Simulation summary

When the (001) face of monoclinic Ag2CO3 (9.8 Å thick film) is calculated with PBE, the electron affinity is 5.07 eV. When the (001) surface of KSbO2 (space group C2/c) (9.2 Å film) is calculated with LAK, the ionization energy is 4.61 eV. We ran HSE06 on the (001) face of BiRbO2 (space group C2/c) (12.6 Å thick film) and found that its calculated band gap is 3.10 eV. We ran PET-OMAD-S (machine-learned potential) on As substituting for Si (next to 2 Co and 2 Ni) in CoNi2Si6 (space group Immm) (1 in 24) and found that its substitution energy is 1.11 eV. When a neutral S-on-Se antisite (next to 1 Hf and 2 Zr) in a sheet of Hf2ZrS3Se3 (27-atom cell) is calculated with HSE06, the ionization energy is 6.33 eV. When a (110) slab of Si2N2O (approximately 9 Å thick) is calculated with HSE06@PBE, the calculated smallest direct gap is 5.372 eV. When the (110) surface of NbTaMo2 (space group Fm-3m) (6.8 Å film) is calculated with PBEsol, the work function is 4.69 eV. We ran vdW-DF-C09 on the (100) face of Pd2Pt3 (space group C2/m) (4.0 Å thick film) and found that its density of states within about 0.2 eV of the Fermi level is 1.491 states/eV per atom. When a sheet of 1T-CrTe2 (space group P-3m1) (2 layers) is calculated with rVV10, the cleavage energy is 0.62 J/m². When a Pd substitutional on Pt (site 2 of 3) in Al6NiPt3 (space group P3m1) (1 of 9 replaced) is calculated with PBEsol, the lattice constant a is 4.157 Å, the lattice constant c is 10.23 Å, the mean distance from the doped site to its 11 nearest neighbours is 2.683 Å and the change in volume per atom is -0.065 %. When the (100) face of In2CuAgS4 (space group I-4) (8.4 Å thick film) is calculated with MACE-MPA-0 (machine-learned potential), the surface energy is 0.74 J/m². When a vanadium substitutional on Zr in ordered Hf0.25Zr0.75C (space group Pm-3m) (1 of 12 replaced) is calculated with PBE, the density of states within about 0.4 eV of the Fermi level is 0.196 states/eV per atom. When CuAu3 (space group P4/mmm) is calculated with PBEsol, the density of states within about 0.4 eV of the Fermi level is 0.286 states/eV per atom. When Sc substituting for Ta (site 3 of 3) in Ta3WMo3 (space group R3m) (under -2.25% of biaxial strain in the (0001) plane, 1 in 12) is calculated with PBEsol, the lattice constant a is 4.400 Å, the lattice constant c is 20.00 Å, the mean distance from the doped site to its 14 nearest neighbours is 2.943 Å and the change in volume per atom is 0.280 %. When In substituting for Mo (next to 6 Se) in NbMoSSe3 (space group P3m1) (1 in 6) is calculated with r2SCAN+rVV10, the density of states within about 0.4 eV of the Fermi level is 0.517 states/eV per atom. We ran PBEsol on 4H-Ag and found that its density of states within about 0.2 eV of the Fermi level is 0.274 states/eV per atom and its mean Fermi velocity is 13.51 10⁵ m/s. We ran RPBE on a (11-20) slab of AgCo (thickness of about 8 Å, with substitution of the outermost Ag by Cu) and found that its calculated band gap is 0.00 eV. When a neutral O vacancy in Bi2O2Se (space group I4/mmm) (25-atom cell, from the pure elements) is calculated with PBE, the formation energy is 3.16 eV. We ran r2SCAN on a neutral Ga antisite on the Te site (site 1 of 4) in a sheet of Ga3Te2Se (vs. pure elements, 36 atoms/cell) (remark: doubtful: it includes the strain energy of another functional's geometry) and found that its formation energy is 2.41 eV. When a sheet of WMoTe2S2 is calculated with PBEsol, the mean distance to the nearest neighbour is 2.518 Å, the height between the outermost atoms is 3.454 Å, the lattice constant a is 3.167 Å, the lattice constant b is 6.214 Å, the mean distance from Te to its 3 nearest neighbours is 2.857 Å and the mean distance from S to its 3 nearest neighbours is 2.368 Å. When ordered TiSi0.5Ge0.5 (space group Pmmm) is calculated with PBEsol, the lattice constant a is 3.635 Å, the lattice constant b is 3.761 Å, the lattice constant c is 4.349 Å, the density is 5.487 g/cm³, the mean distance to the nearest neighbour is 2.615 Å and the mean distance from Ti to its 12 nearest neighbours is 2.775 Å. We ran SevenNet-0 (machine-learned potential) on AgIn3 (space group I4/mmm) and found that its volume is 24.6 Å³ per atom. When an Al substitutional on Cu in Ti2CuS4 (space group I41/amd) (1 of 4 replaced) is calculated with PET-OMAD-S (machine-learned potential), the substitution energy is -0.71 eV. We ran PBEsol on the (001) face of S phase (Al2CuMg) (3.5 Å thick film) and found that its mean distance to the nearest neighbour is 2.528 Å, its distance between the film's outermost nuclei is 2.668 Å and its shortest distance between two atoms is 2.491 Å.